At the r²SCAN level, interstitial Ti in Pd2Si [P-62m] shows a Bader charge of Ti of 1.40 e, a magnetic moment of Ti of 0 μB, a relaxation volume of 18.0 Å³, a shortest Ti-Pd distance of 2.46 Å and a shortest Ti-Si distance of 2.58 Å.
At the r²SCAN level, a Ti atom (bonded to 3 N at 2.05 to 2.09 Å and 3 O at 2.13 to 2.18 Å; bonded to the added O; in the electrode's outer plane that the polarization points towards) at interstitial O (1.2 Å outside the electrode's outer plane that the polarization points towards) in a stack of TiN(111)/o-Hf0.5Zr0.5O2/TiN(111) capacitor with 5.6 excess O atoms/nm² (remark: one small model of the interface; the oxide has a head-to-head domain wall; includes a wider rearrangement of the stack; atoms move off their sites) shows a Bader charge of Ti (ground state) of 1.78 e.
According to r2SCAN on r2SCAN+rVV10 geometries, a Ti atom (bonded to 4 N, and to N of the surface) of intact adsorbed Ti(NMe2)4 on pristine GaN(10-10) (at a coverage of 1.01/nm²) (remark: partly dissociated, with a bond stretched by over 18%) has a Bader charge of Ti (ground state) of 2.07 e.
At the r²SCAN level, Sc(Si)-Ti(Si) in 4H-SiC [#186] (4H polytype, charge -1, on the Si site with 4 C at 1.88 to 1.89 Å, atom: Ti with 4 C at 1.92 to 2.03 Å, part of the defect) shows a Bader charge of Ti (ground state) of 1.74 e.
At the r²SCAN level, a Ti atom (bonded to 1 H at 1.97 Å, 1 C at 2.16 Å, 1 O at 2.29 Å and 3 Al at 2.64 to 3.20 Å; bonded to the added H; in the electrode's outer plane) at interstitial H (0.9 Å outside the electrode's outer plane) in a stack of Ti3AlC(001)/amorphous HfO2/Ti3AlC(001) (remark: one small model of the interface; the stack's own moments are left out) shows a Bader charge of Ti (ground state) of 1.12 e.
At the r²SCAN level, S(O)-Ti(Hf) in monoclinic HfO2 (charge 0, on the O site with 4 Hf at 2.14 to 2.25 Å, atom: Ti with 5 O at 1.82 to 2.48 Å and 1 S at 2.29 Å, part of the defect) shows a Bader charge of Ti (ground state) of 2.21 e.
According to r²SCAN, the point defect Hg(Ti) in rutile (TiO2) (charge -2, atom: Ti with 6 O at 1.86 to 2.00 Å, 3.0 Å from the defect) has a Bader charge of Ti (ground state) of 2.31 e and a change in the Bader charge of Ti (from the perfect crystal) of -0.03 e.
At the r2SCAN on r2SCAN+rVV10 geometries level, a surface Ti atom (bonded to 5 N, and to S of the adsorbate; 0.4 Å above the adsorbate-free surface's top heavy atom) beside adsorbed atomic S on pristine TiN(100) (at a coverage of 0.86/nm²) (remark: a bond of the surface opens) shows a Bader charge of Ti (ground state) of 1.85 e and a Bader charge of Ti (with the core hole, counting its charge) of 1.52 e.
According to r2SCAN on r2SCAN+rVV10 geometries, a Ti atom (in Cl3Ti; bonded to 3 Cl, and to S of the surface) of the adsorbed product of the step S-H* + TiCl4 → S-TiCl3* + HCl on zinc-blende ZnS(110) with one H2S per top-layer Zn, one third dissociated to SH + H (at a coverage of 0.82/nm²) (remark: the surface is metastable, as it has a lower form; the product may have lower forms) has a Bader charge of Ti (ground state) of 1.90 e.
At the r²SCAN level, Ti on Zr's site next to interstitial O in monoclinic ZrO2 [P21/c] (charge +2, atom: Ti with 8 O at 1.92 to 2.24 Å, part of the defect) shows a Bader charge of Ti (ground state) of 2.30 e.
At the r2SCAN on r2SCAN+rVV10 geometries level, a Ti atom (bonded to 4 I, and to Ru of the surface) of intact adsorbed TiI4 on adsorbate-free Ru(0001) (at a coverage of 0.99/nm²) (remark: partly dissociated, with a bond stretched by over 18%; at best metastable, as a reacted form is lower) shows a Bader charge of Ti (ground state) of 1.39 e, a Bader charge of Ti (with the core hole, counting its charge) of 1.04 e and an adsorbate's gain of Bader electrons with the core hole (which overstates the charge transfer) of 1.21.
According to r2SCAN on r2SCAN+rVV10 geometries, a Ti atom (in ClTi; bonded to Cl, and to 3 O of the surface) of the adsorbed product of the step O-H* + (O)2TiCl2* → (O)3TiCl* + HCl (earlier: TiCl4 binds at O-H and loses Cl as HCl, then the grafted group loses Cl as HCl to another O-H) on hydroxylated α-Al2O3(0001) slab carrying 15.3 bridging OH groups per square nanometer of surface (at a coverage of 0.73/nm²) (remark: the product may have lower forms) has a Bader charge of Ti (ground state) of 2.18 e.
At the r²SCAN level, the point defect Ti(Mo) in hexagonal MoC [#187] shows a Bader charge of Ti of 1.65 e, a magnetic moment of Ti of 0 μB, a relaxation volume of 0.2 Å³, a shortest Ti-C distance of 2.22 Å and a shortest Ti-Mo distance of 2.80 Å.
At the r²SCAN level, N on O's site next to Ti on Mg's site in MgO [Fm-3m] (charge +1, atom: Ti with 1 N at 1.82 Å and 5 O at 2.04 to 2.25 Å, part of the defect) shows a Bader charge of Ti (ground state) of 2.13 e.
According to r2SCAN on r2SCAN+rVV10 geometries, a surface Ti atom (bonded to 8 Si, and to Cl of the adsorbate; 0.1 Å above the adsorbate-free surface's top heavy atom; one of 2 alike) beside intact adsorbed MoOCl4 on clean C54-TiSi2(001) (at a coverage of 0.64/nm²) (remark: the thin slab distorts; the surface is metastable, as it has a lower form; partly dissociated, with a bond stretched by over 18%; at best metastable, as a reacted form is lower) has a Bader charge of Ti (ground state) of 1.32 e and a local spin moment of Ti (ground state) of 0.01 μB.
According to r²SCAN, N(O)-Ti(Hf) in zircon-type HfSiO4 (charge +1, atom: Ti with 7 O at 1.93 to 2.47 Å and 1 N at 2.16 Å, part of the defect) has a Bader charge of Ti (ground state) of 2.32 e.